Compound & Case & Functional & Remark & Result \\
\hline
Cl substituting for Ir at the Σ5 (310)[001] symmetric tilt grain boundary in IrAl with the CsCl structure & one solute per 0.85 nm² of boundary area & PBEsol & not checked against measurements & energy change on moving the solute from a substitutional site in bulk IrAl to the most stable segregation site -1.98 eV \\
Ir substituting for Al at the metastable form of the coincidence interface of IrAl(110) with O-terminated α-quartz SiO2(0001) & substituting for Al 1.6 Å from the interface plane, one antisite atom per 1.27 nm², matched at 10:6 surface cells, rotated by 0°, SiO2 strained by 1.4% and -0.6% & r²SCAN & not checked against measurements; an idealized interface, with no sites tried inside the SiO2; the partner has distorted; the clean interface may be only metastable; the host has moments that may be an artifact & energy of the segregated solute minus that of the solute on a substitutional site in bulk IrAl -0.53 eV \\